With r2SCAN, we obtain for an O atom (bonded to 2 In and 1 Ga; 3.45 Å from the defect) at an O vacancy holding two H (charge 0; as two H on metals; the missing O was bonded to 2 In and 1 Zn; nearest metals In at 2.0 Å, In at 2.4 Å, Zn at 3.2 Å, Ga at 3.3 Å and Ga at 3.6 Å) in am-InGaZnO4 (remark: not checked against measurements; a learned potential made the glass; with the core hole its sign may differ) an initial-state O 1s binding-energy shift (relative to its element's mean in the defect-free film) of -0.06 eV and an initial-state O 1s binding-energy shift (relative to the same atom without the defect) of -0.05 eV.